Q: What does r2SCAN ΔSCF on r2SCAN+rVV10 geometries give for an I atom (bonded to 3 La of the surface) of reacted SiH2I2 (split into H2ISi (on La and O) and I (on La)) on clean h-La₂O₃(0001) surface (coverage 0.83 × 10¹⁴ cm⁻²) (remark: not checked against measurements; other products may be lower)?
A: The I 3d5/2 BE shift, initial-state part (reference: I bonded to Si in gas-phase SiH₂I₂) is -1.85 eV.

Q: What does r2SCAN ΔSCF on r2SCAN+rVV10 geometries give for an I atom (bonded to Ti) of intact adsorbed TiI4 on pristine α-Al₂O₃(0001) (coverage 0.73 × 10¹⁴ cm⁻²) (remark: not checked against measurements; partly dissociated, with a bond stretched by over 18%; at best metastable, as a reacted form is lower)?
A: The initial-state part of the I 3d5/2 shift (relative to I bonded to Ti in gaseous titanium tetraiodide) is -1.00 eV.